Calculated properties

DFT-r2SCAN run on CdGa39N40 in I-4, neutral N vacancy, N-rich finished: formation energy = 0.3 eV
DFT-r2SCAN run on hexagonal YGaO3 in P63cm, neutral O vacancy, O-rich finished: formation energy = 4.9 eV
DFT-r2SCAN run on UZrC2 in R-3m, neutral C vacancy, C-rich finished: formation energy = 1.8 eV
DFT-r2SCAN run on O12 Ta1 W1 Y5 in P-1, neutral Vac_W, W-rich finished: formation energy = 0.8 eV
r2SCAN+rVV10 run on As2 Mg4 Te3 Zn2 in P6_3/mmc, neutral Vac_Te, Te-rich finished: formation energy = 3.6 eV
DFT-r2SCAN run on La2CuAlO6 in Pmna, neutral O vacancy, O-rich finished: formation energy = 1.6 eV
r2SCAN+rVV10 run on Cs1 S3 W1 in C2/m, neutral Vac_W, W-rich finished: formation energy = 2.7 eV
DFT-r2SCAN run on Ba4 Na1 S4 Si1 in I-4, neutral Vac_S, S-rich finished: formation energy = 4.7 eV
DFT-r2SCAN run on NbO-type WN, neutral Vac_N, N-rich finished: formation energy = 3.1 eV
DFT-r2SCAN run on Ni4 O16 Ta1 W3 in P2, neutral Vac_O, O-rich finished: formation energy = 1.3 eV
DFT-r2SCAN run on B8 Nb7 Ru6 in Pm, neutral Vac_Nb, Nb-rich finished: formation energy = 3.1 eV
DFT-r2SCAN run on ScHf5N5 in C2/m, neutral N vacancy, N-rich finished: formation energy = 4.0 eV
r2SCAN+rVV10 run on LiSr2AsSe in P63/mmc, neutral Se vacancy, Se-rich finished: formation energy = 5.2 eV
DFT-r2SCAN run on La4Sc4PS10Cl in P1, neutral Sc vacancy, Sc-rich finished: formation energy = 6.1 eV
r2SCAN+rVV10 run on AgInTe2 in I-42d, neutral Ag vacancy, Ag-rich finished: formation energy = 0.4 eV
DFT-r2SCAN run on Hf3 Ni1 Pt2 in Cmcm, neutral Vac_Ni, Ni-rich finished: formation energy = 2.2 eV